Q: What does r2SCAN+rVV10 give for an α-In2Se3-type In2Te3 monolayer (clamped-lattice coherent switching out of the fourfold-below, sixfold-above state, path coordinate s taken over all atoms) (remark: not checked against measurements)?
A: The energy relative to the start at s = 0.29 Å is 3.6 meV per 5-atom cell, the energy relative to the start at s = 0.59 Å is 11.3 meV per 5-atom cell, the energy relative to the start at s = 0.88 Å is 22.3 meV per 5-atom cell, the energy relative to the start at s = 1.19 Å is 33.9 meV per 5-atom cell, the energy relative to the start at s = 1.49 Å is 42.3 meV per 5-atom cell and the energy relative to the start at s = 1.8 Å is 47.7 meV per 5-atom cell.